Calculated properties

According to DFT-r2SCAN, ReRa₂AgS₄O₂ in I4/mmm (remark: doubtful: the cell and its end members may not have kept one structure) has a mixing enthalpy with respect to Fm3̄m AgRa₂ReO₆ and Fm3̄m AgRa₂ReS₆ of -16.69 meV/atom.